Q: What does ωB97M-V//ωB97X-D3(BJ) give for the gas-phase dissociation Ru(allyl)2(CO)⁺ → Ru(allyl)2⁺ + CO (remark: not checked against measurements; far from the other functionals)?
A: The dissociation energy (T = 0 K) is 1.41 eV.

Q: What does ωB97M-V//ωB97X-D3(BJ) give for the gas-phase dissociation ZrI⁻ → Zr⁻ + I (remark: not checked against measurements; includes a large, rough spin-orbit shift; an atom's spin-orbit lowering may be too small)?
A: The dissociation energy (T = 0 K) is 4.08 eV.

Task: estimate the ωB97M-V//ωB97X-D3(BJ) result for the gas-phase dissociation CoH(chd)⁺ (rearranged) → CoH + chd⁺ (chd: 1,3-cyclohexadiene) (remark: not checked against measurements; spin-contaminated).
Answer: dissociation energy (T = 0 K) 2.74 eV

Q: What does ωB97M-V//ωB97X-D3(BJ) give for the gas-phase dissociation La(iPr-fmd)2⁺ → La(iPr-fmd) + iPr-fmd⁺ (rearranged) (iPr-fmd: N,N'-diisopropylformamidinato) (remark: not checked against measurements; a ground state's spin is unsure)?
A: The dissociation energy (T = 0 K) is 6.37 eV.

Q: What does ωB97M-V//ωB97X-D3(BJ) give for the breakup of the free negative ion PtOBr⁻ into PtBr and O⁻ fragments (remark: not checked against measurements; unsure, as CCSD(T) disagrees)?
A: The dissociation energy (T = 0 K) is 5.63 eV.

Task: estimate the ωB97M-V//ωB97X-D3(BJ) result for the unimolecular dissociation pathway Ga(SiH3)2⁻ → SiH3⁻ + Ga(SiH3) in vacuum (remark: not checked against measurements).
Answer: dissociation energy (T = 0 K) 1.91 eV

Task: estimate the ωB97M-V//ωB97X-D3(BJ) result for the gas-phase dissociation GeMe3(acac)⁻ → GeMe2(acac) + CH3⁻ (acac: acetylacetonato) (remark: not checked against measurements; the ion is at best metastable).
Answer: dissociation energy (T = 0 K) 2.45 eV

Task: estimate the ωB97M-V//ωB97X-D3(BJ) result for the gas-phase dissociation FeCpEt(CO)⁺ → FeEt(CO)⁺ (rearranged) + Cp (remark: not checked against measurements; a ground state's spin is unsure; spin-contaminated).
Answer: dissociation energy (T = 0 K) 3.43 eV

Task: estimate the ωB97M-V//ωB97X-D3(BJ) result for the formation of AsOBr⁺ by gas-phase elimination of atomic Br from the rearranged molecular ion AsOBr2⁺ (remark: not checked against measurements).
Answer: dissociation energy (T = 0 K) 2.23 eV

Task: estimate the ωB97M-V//ωB97X-D3(BJ) result for the gas-phase dissociation SiPhF2⁻ → SiPhF + F⁻ (remark: not checked against measurements).
Answer: dissociation energy (T = 0 K) 3.54 eV

Task: estimate the ωB97M-V//ωB97X-D3(BJ) result for the MoO + H⁺ dissociation channel of isolated Mo(O)H⁺ (remark: not checked against measurements).
Answer: dissociation energy (T = 0 K) 8.59 eV

Task: estimate the ωB97M-V//ωB97X-D3(BJ) result for formation of the YH2⁻ product ion from gas-phase YH2(OH)⁻ by OH loss (remark: not checked against measurements).
Answer: dissociation energy (T = 0 K) 5.38 eV

Q: What does ωB97M-V//ωB97X-D3(BJ) give for the gas-phase dissociation SnMe3(dmae)⁺ → SnMe3 + dmae⁺ (rearranged) (dmae: 2-dimethylaminoethoxo) (remark: not checked against measurements)?
A: The dissociation energy (T = 0 K) is 1.27 eV.

Task: estimate the ωB97M-V//ωB97X-D3(BJ) result for the gas-phase dissociation RuMe2⁻ → RuMe⁻ + CH3 (remark: not checked against measurements; a ground state's spin is unsure; spin-contaminated).
Answer: dissociation energy (T = 0 K) 2.65 eV

Task: estimate the ωB97M-V//ωB97X-D3(BJ) result for the gas-phase dissociation AsCl2(NHtBu)⁻ → AsCl2 + NHtBu⁻ (remark: not checked against measurements).
Answer: dissociation energy (T = 0 K) 3.44 eV

Task: estimate the ωB97M-V//ωB97X-D3(BJ) result for the gas-phase dissociation ScMe2(OH)⁺ → ScMe2⁺ + OH (remark: not checked against measurements).
Answer: dissociation energy (T = 0 K) 3.37 eV

Task: estimate the ωB97M-V//ωB97X-D3(BJ) result for formation of the CF3CO⁻ product ion from gas-phase (CF3)2CO⁻ by CF3 loss (parent molecule: hexafluoroacetone) (remark: not checked against measurements).
Answer: dissociation energy (T = 0 K) 3.36 eV

Task: estimate the ωB97M-V//ωB97X-D3(BJ) result for the gas-phase dissociation NHiPr⁻ → (CH3)2CNH + H⁻ (parent molecule: isopropylaminyl radical) (remark: not checked against measurements).
Answer: dissociation energy (T = 0 K) 0.89 eV

Q: What does ωB97M-V//ωB97X-D3(BJ) give for the unimolecular dissociation pathway ZrCl3(NH2)⁻ → NH2⁻ + ZrCl3 in vacuum (remark: not checked against measurements)?
A: The dissociation energy (T = 0 K) is 4.67 eV.

Q: What does ωB97M-V//ωB97X-D3(BJ) give for the SiHI + F⁺ dissociation channel of isolated SiHFI⁺ (remark: not checked against measurements)?
A: The dissociation energy (T = 0 K) is 14.70 eV.

Q: What does ωB97M-V//ωB97X-D3(BJ) give for the gas-phase dissociation GeH3I⁻ → GeH2I + H⁻ (remark: not checked against measurements)?
A: The dissociation energy (T = 0 K) is 3.35 eV.

Q: What does ωB97M-V//ωB97X-D3(BJ) give for the gas-phase dissociation BMe2(O2CH)⁺ → BMe(O2CH)⁺ + CH3 (remark: not checked against measurements)?
A: The dissociation energy (T = 0 K) is 0.69 eV.

Task: estimate the ωB97M-V//ωB97X-D3(BJ) result for the gas-phase dissociation SbH2(NEtMe)⁻ → SbH(NEtMe)⁻ + H (remark: not checked against measurements; the ion is at best metastable).
Answer: dissociation energy (T = 0 K) 1.22 eV

Q: What does ωB97M-V//ωB97X-D3(BJ) give for the gas-phase dissociation CoCp(PH3)⁻ → CoCp⁻ + PH3 (remark: not checked against measurements; a structure keeps a stray imaginary mode)?
A: The dissociation energy (T = 0 K) is 0.77 eV.